Calculations on Y3ZnGe2 (space group Pnma) with DFT (r2SCAN) yield an avg. Bader charge (Y) of 1.54 e, an avg. Bader charge (Zn) of -0.82 e and an avg. Bader charge (Ge) of -1.90 e.